Computed values

| Formula | Space group | Case | Theory | Remark | Result |
|---|---|---|---|---|---|
| cubic SeZn | - | Vac_{Se} defect, net spin 1 μB at charge +1 and 0 μB at charge 0 | HISS | one charge is never the lowest (negative U); one vibration describes it poorly; such barriers missed their lab check, and real ones can be far lower | classical activation energy for electron capture at charge +1, from the CC diagram 0.03 eV; Marcus barrier height for electron trapping at the defect with charge +1 0.00 eV; classical hole trapping barrier from configuration-coordinate potential energy curves, defect charge 0 before capture 0.00 eV; non-radiative hole-capture barrier by Marcus theory, starting from charge state 0 0.00 eV |
| dissociation of SiClF3* into SiF3* and Cl* on the Si-terminated HfSi(210) surface (lattice parameters b < c < a) | - | - | harmonic transition-state theory on r2SCAN+rVV10//rev-vdW-DF2 | the same calculation in rev-vdW-DF2 missed its lab check on barriers | log10(kf/s⁻¹) at 200 °C 10.0; log10(kf/s⁻¹) at 300 °C 10.4; log10(kf/s⁻¹) at 400 °C 10.6; log10 of the site-normalized backward rate constant in s⁻¹ at unit coverages, 300 °C -1.2; log10 of the reactive uptake coefficient per gas-surface collision at T = 300 °C -1.2 |
| diamond(100)-(2×1), with one H on each dimer atom | - | etch step Cl2(g) → 2 Cl (near the surface, with no covalent bond to it), with none of the surface's bonds parted (the first reaction of Cl2 near the C-C dimer bond of (*C)2(*CH)CH), 1.01 nm² cell | transition-state theory on r2SCAN+rVV10 | this method missed its lab check on barriers; a spin crossing wasn't calculated; another bond may react more easily; its electronic state is in doubt | common logarithm of the reaction frequency per free site in s⁻¹ at 25 °C, gas supplied at 1 Torr -15.7; common logarithm of the reaction frequency per free site in s⁻¹ at 250 °C, gas supplied at 1 Torr -7.4; common logarithm of the reaction frequency per free site in s⁻¹ at 600 °C, gas supplied at 1 Torr -2.9; log10 of the first-order rate constant in s⁻¹ for reaction of the adsorbed reactant at 25 °C -9.3; log10 of the first-order rate constant in s⁻¹ for reaction of the adsorbed reactant at 250 °C 0.0 |
| amorphous indium gallium zinc oxide with an atomic ratio of In:Ga:Zn = 1:4:1 | - | Ga atom (bonded to 4 O; 2.64 Å from the defect) at an O vacancy (charge +2; the missing O was bonded to 1 In and 2 Ga; nearest metals Ga at 2.1 Å, In at 2.1 Å, Ga at 2.6 Å, Ga at 3.0 Å and In at 3.5 Å) | r2SCAN | not checked against measurements; a learned potential made the glass; without the cell's charged background, about 0.2 eV higher per unit of positive charge; with the core hole its sign may differ | initial-state Ga 1s binding energy relative to the average for gallium in the defect-free film 0.51 eV; defect-induced initial-state shift in the Ga 1s binding energy of the same atom 0.42 eV |
| Al(CH3CH(CH2)CH3)2(Me-amd) adsorbed on Al/Cu-terminated η2-CuAl(001) (axes b < c < a) | - | Me-amd: N,N'-dimethylacetamidinate | rev-vdW-DF2 | some starts fell apart, so it may be short-lived | minimum adsorbate–surface N–Al distance 2.00 Å; minimum adsorbate–surface C–Al distance 2.07 Å; maximum Al-C bond length within the adsorbate 2.50 Å; largest C-C bond length inside the adsorbate 1.54 Å; maximum Al-N bond length within the adsorbate 2.01 Å; maximum C-N bond length within the adsorbate 1.55 Å |
| amorphous Si40O40N18C10H14 cell representing SiOCN with 11 at.% H | - | reaction Si-C + CH3OH → Si-OCH3 + H-C of one molecule with one Si-C bond, at one 1.86 Å bond picked as typical, with the attacked Si bonded to 2 O, 1 N and 1 C, and the leaving C to 2 H and 2 Si at angles of 109°, 110° and 112° to the bond | r2SCAN+rVV10 | this method missed its lab check on reaction energies; the glass is a bond-switching model; other bonds change too | energy of reaction from the separated gas molecule and glass, negative when energetically favored 1.36 eV |
| NH2- and NH-covered beta-phase Si3N4(10-10) (4.5 and 4.5 per nm², respectively) | - | O atom (in CHO2; bonded to C; accepting an H bond from N) of the adsorbed product of the step NH2* + HCOOH → O2CH* + NH3, coverage 0.76 per nm² | r2SCAN on r2SCAN+rVV10 geometries | the product may have lower forms | net Bader charge of the oxygen atom in the ground state -1.20 e |
| the aqueous cleavage of the Y-O bond of YCl2(H2O)-OY(OH)2(H2O) (a cluster model of Y2O3) by H3PO4 | - | 3 further explicit waters, etchant at 1 mol/L, a path on which the metal first binds the new group | r2SCAN-D4/SMD//B3LYP-D4 | this method missed its lab check; the metal has fewer neighbors than in many solids, so may react far more easily than its film; the metal may hold too few waters; ωB97M-V's barriers on metals are below measured ones; forms with a further bridge, which can be much lower, were left out | log10 of the reaction rate per bond in 1/s from the Eyring equation at 25 °C with 1 M etchant 5.6 |
| clean amorphous InGaZnO4 surface | - | C atom (in C5HF6O2; bonded to O and 2 C; one of 2 alike) of reacted hexafluoroacetylacetone (enol) (split into C5HF6O2 (on In and Zn) and H (on O)), coverage 0.86 per nm² | r2SCAN ΔSCF on r2SCAN+rVV10 geometries | not checked against measurements; one small patch, and a learned potential made the glass; other products may be lower | initial-state part of the C 1s shift (relative to C bonded to O and 2 C in gaseous Hhfac, a mean over 2 such atoms) 0.75 eV |
| Mg/Hf co-doped zinc-blende Al0.75Sc0.25N (4.17% Mg and 4.17% Hf, as fractions of cation sites) | - | stress-free, one quasi-random Al32Sc12Hf2Mg2N48 cell | HSE06 on r2SCAN+rVV10 geometries | not checked against measurements | valence-band-edge shift from the wurtzite phase, referenced to the anions 0.09 eV; CBO with respect to the wurtzite phase (anion-aligned, positive if higher than in wurtzite) -0.58 eV |
| amorphous form of Ga2O3 | - | Ga atom (neighbours O at 1.85, 1.87, 1.92, 2.01 and 2.04 Å; nearest metal Ga at 2.78 Å), defect-free, quenched sample 6 | LAK ΔSCF on r2SCAN geometries | not checked against measurements; a learned potential made the glass | Ga 2p binding energy relative to the average for gallium in the defect-free film -0.30 eV |
| solid Gd(C13H32N3Si2)2(C6H16NSi) (C13H32N3Si2 has SMILES CC(C)N=C([N-]C(C)C)N([Si](C)(C)C)[Si](C)(C)C, C6H16NSi has SMILES CC(C)[N-][Si](C)(C)C) | - | molecular crystal, space group P21/c, 4 formula units per primitive cell, hypothetical packing copied from the Ce analogue | rev-vdW-DF2 | this method missed its lab check on differences between like compounds; this functional's sublimation energies depend on the pseudopotentials | E_sub (no ZPE or thermal corrections) 181.6 kJ/mol; enthalpy of sublimation at 298 K, estimated as the static sublimation energy minus 2RT 176.6 kJ/mol; static sublimation energy without molecular relaxation 192.9 kJ/mol; molecular relaxation energy (gas-phase minimum minus isolated molecule at its crystal geometry) -11.3 kJ/mol |
| Cu-site W in amorphous Cu50Zr50 | - | mean over sites | RPBE on r2SCAN geometries | not checked against measurements; a learned potential made the glass; only 1 site gave a value; sites were chosen for an easy hop of the host's atom | migration barrier into a neighboring Cu vacancy 0.36 eV |
| 2H-MoTe2 | P63/mmc | Cr_{i} defect | HSE06 | a lower state may be missing; this method missed its lab check on levels | ZPL energy for hole capture by the -1 charge state 0.83 eV; relaxation energy for hole capture in charge state -1 0.04 eV; vertical emission energy for radiative hole capture by the -1 state 0.78 eV; emission FWHM at 300 K for hole capture in charge state -1 0.11 eV |
| diffusion of the pair of substitutional C and a vacancy on Si sites in bulk tetragonal MoSi2 | - | - | PBEsol | the same calculation in r2SCAN missed its lab check | energy barrier for migration 1.55 eV |
| gaseous NbF4(NCO) | - | name: tetrafluoro(isocyanato)niobium | G0W0@ωB97X-D3(BJ)//ωB97X-D3(BJ) | not checked against measurements | binding energy of occupied level 1, counted from the highest, with levels of like energy grouped 12.5 eV; binding energy of occupied level 2, counted from the highest, with levels of like energy grouped 14.7 eV; binding energy of occupied level 3, counted from the highest, with levels of like energy grouped 15.1 eV; binding energy of occupied level 4, counted from the highest, with levels of like energy grouped 15.4 eV; binding energy of occupied level 5, counted from the highest, with levels of like energy grouped 15.9 eV; binding energy of occupied level 6, counted from the highest, with levels of like energy grouped 16.7 eV |
| H/Si(001)-(2×1) with ε∥ = +3.0% | - | neutral S atom on Si's site, 2.51 nm² cell | r2SCAN+rVV10 | includes a rearrangement of the surface | average S–host bond length for S in the second atomic layer 2.30 Å; average S bond length to host neighbours, layer 3 (between dimer rows) 2.39 Å; mean bond length of S to its host neighbors in the fourth layer, inter-row site 2.39 Å |
| amorphous indium gallium zinc oxide with an atomic ratio of In:Ga:Zn = 1:3:6 | - | Zn atom (bonded to 4 O; 3.60 Å from the defect) at an O vacancy (charge 0; the missing O was bonded to 2 Ga and 1 Zn; nearest metals Ga at 1.0 Å, Ga at 2.0 Å, Zn at 2.4 Å, Zn at 3.1 Å and Zn at 3.6 Å) | LAK on r2SCAN geometries | such values missed their lab check; a learned potential made the glass; the sign means little, as η is near 1 | zinc-67 quadrupolar coupling C_Q 16.6 MHz |
| second transition state in the aqueous cleavage of the B-N bond of B(OH)2-NHBH2 (a cluster model of boron nitride) by water | - | 3 further explicit waters, in pure water, associative path; at this point: 3 H transfers | B3LYP-D4/C-PCM | - | boron–nitrogen separation along the bond to the leaving group 1.598 Å; magnitude of the imaginary vibrational frequency 1004 cm-1 |
| hydrogen interstitial defect in amorphous In-Ga-Mg oxide of metal composition In:Ga:Mg = 1:1:1 | - | 154-atom sample no. 1, Fermi level at the conduction band minimum, against ½H2 | HSE06 (relaxed in HSE06) | a learned potential made the glass; not checked against measurements; includes a lasting rearrangement of the glass | defect formation energy at the lowest-energy site (q = -1, OH beside two trapped electrons) -0.85 eV |
| amorphous HfO2/monolayer WSe2 stack | - | Se atom (bonded to 3 W at 2.49 to 2.51 Å; 3.5 Å from the defect's centre; 1.4 Å into the monolayer WSe2 from the other interface) at a Se vacancy (charge -2; 1.6 Å into the monolayer WSe2 from the interface) in a stack | r2SCAN ΔSCF on HSE06+D3(BJ) geometries | atoms' shifts narrowly missed their lab check; one small model of the interface | Se 3d BE shift with respect to the mean line of pristine 1L WSe2 -0.94 eV |
| Si0.5Ge0.5(100) surface with OH bound to the Si atom and H to the Ge atom of each dimer, on alternating sides of the row | - | intact adsorbed ClF3, coverage 0.82 per nm² | r2SCAN on r2SCAN+rVV10 geometries | one random arrangement of the alloy; at best metastable, as a reacted form is lower | E_vac(with adsorbate) − E_vac(without adsorbate) 1.28 eV |
| In-Ga-O in the amorphous phase (In:Ga at. ratio 1:2) | - | In atom (bonded to 5 O at 2.10 to 2.17 Å), defect-free, quenched sample 5 | r2SCAN | such values missed their lab check, which had only other elements; a learned potential made the glass | C_Q(¹¹⁵In) 185 MHz; quadrupole asymmetry parameter η 0.62 |
| amorphous indium gallium zinc oxide with an atomic ratio of In:Ga:Zn = 2:1:1 | - | O atom (bonded to 2 In, 1 Ga and 1 Zn; 2.71 Å from the defect) at an O vacancy holding one H (charge -1; as H on metal; the missing O was bonded to 1 In and 2 Ga; nearest metals Ga at 1.9 Å, Ga at 2.0 Å, In at 2.3 Å, In at 3.0 Å and Zn at 3.5 Å) | HSE06 on r2SCAN geometries | such values missed their lab check; a learned potential made the glass; it may ionize in a larger cell; metals trap two of the electrons, and in HSE06 such forms are almost never as stable as charge +1 | electric quadrupole coupling constant C_Q of the O-17 nucleus -2.21 MHz |